optB86b-vdW gives La4Te2Se2HF3 (#8) (remark: doubtful: it includes the strain energy of another functional's geometry) a formation energy referenced to the P-6m2 phases of La2TeSeH2 and La2TeSeF2 of 2.855 meV atom⁻¹.